{"compound": "CaBr(H2O)6⁺ (aq)", "system": "singlet, capped octahedral", "method": "ωB97M-V/SMD//B3LYP-D4 with no outer waters", "Wiberg bond order of the Ca–Br bond": 0.10, "WBI(Ca–OH₂)": 0.06}